First-principles data

Compound	System	Theory	Remark	Result
unmodified rhodium (111)	ordered monolayer of C6H6O (R-OH → RO* + ½ H2, R = phenyl), 4.02 molecules/nm², 2 per cell	r2SCAN+rVV10 on rev-vdW-DF2 geometries	this kind of calculation missed its lab check; such changes were mostly too negative; a ring has leant over, and binds through its carbons	WF shift vs. uncoated substrate -0.78 eV
clean rutile GeO2 (110) surface	ordered monolayer of the carboxylic acid C9H18O2 (R-COOH → RCOO* + H*, R = octyl, H* on a surface anion), 2.8 molecules/nm², 1 per cell	optB88-vdW on rev-vdW-DF2 geometries	this kind of calculation missed its lab check; sensitive to the slab's thickness; such changes were mostly too negative	work function shift relative to the uncoated surface, from the vacuum potential step in the absence of band bending -2.60 eV
unmodified nickel (111)	ordered monolayer of the phosphonic acid C11H25O3P (R-PO(OH)2 → RPO3H* + ½ H2, R = undecyl), 3.21 molecules/nm², 1 per cell	rev-vdW-DF2	this kind of calculation missed its lab check; such changes were mostly too negative	WF shift vs. uncoated substrate -1.19 eV
bare RuAl(110) surface	ordered monolayer of the phosphonic acid C2H7O3P (R-PO(OH)2 → RPO3H* + ½ H2, R = ethyl), 3.19 molecules/nm², 2 per cell	optB88-vdW on rev-vdW-DF2 geometries	this kind of calculation missed its lab check; r2SCAN+rVV10's magnetism here may be an artefact; such changes were mostly too negative; noisy by about 0.05 eV	WF shift vs. uncoated substrate -1.47 eV